Calculated properties

We ran GGA-PBEsol on ordered CdSe0.2Te0.8 in Imm2 and found that its polycrystalline shear wave velocity is 1.571 km s⁻¹ and its ΘD (elastic) is 164.1 K.
We ran PET-OMAD-S+D3(BJ) (machine-learned potential) on CdMg3ZnS2Te3 in Cm and found that its polycrystalline shear wave velocity is 1.870 km s⁻¹ and its ΘD (elastic) is 209.4 K.
We ran SevenNet-l3i5 (machine-learned potential) on Mn4Rh4Bi3Sb in P-43m and found that its polycrystalline shear wave velocity is 1.707 km s⁻¹ and its ΘD (elastic) is 210.7 K.
We ran GGA-PBEsol on LiNa2AgI4 in I-42m and found that its polycrystalline shear wave velocity is 0.747 km s⁻¹ and its ΘD (elastic) is 75.40 K.
We ran GGA-PBEsol on Cs2BaCaZnSe4 in Cm and found that its polycrystalline shear wave velocity is 1.478 km s⁻¹ and its ΘD (elastic) is 149.9 K.
We ran GGA-PBEsol on La2SnSi3Sb2 in Fmmm and found that its polycrystalline shear wave velocity is 2.302 km s⁻¹ and its ΘD (elastic) is 268.8 K.
We ran PET-OMat-S (machine-learned potential) on BaSrLa2Zn4Si4 in C2/m and found that its polycrystalline shear wave velocity is 2.911 km s⁻¹ and its ΘD (elastic) is 331.0 K.
When carborundum in Pnnm is calculated with r2SCAN meta-GGA, the polycrystalline shear wave velocity is 7.542 km s⁻¹ and the ΘD (elastic) is 1117 K. Experiment gives SiC (phase not stated) a transverse speed of sound of 7.74 km/s (ceramic, SiC-B grade, density 3.23 g/cm3) and a Debye temperature of 1200 K (298 K).
When Sr2PdO4 in Cmmm is calculated with GGA-PBEsol, the polycrystalline shear wave velocity is 3.063 km s⁻¹ and the ΘD (elastic) is 399.6 K.
When CuMgZnAlTe4 in I-4 is calculated with MACE-MPA-0 (machine-learned potential), the polycrystalline shear wave velocity is 1.943 km s⁻¹ and the ΘD (elastic) is 207.9 K.
When KSnH in Ama2 is calculated with GGA-PBEsol, the polycrystalline shear wave velocity is 1.674 km s⁻¹ and the ΘD (elastic) is 185.4 K.
We ran r2SCAN meta-GGA on ordered Mo0.75W0.25O3 in P1 and found that its polycrystalline shear wave velocity is 2.779 km s⁻¹ and its ΘD (elastic) is 383.2 K.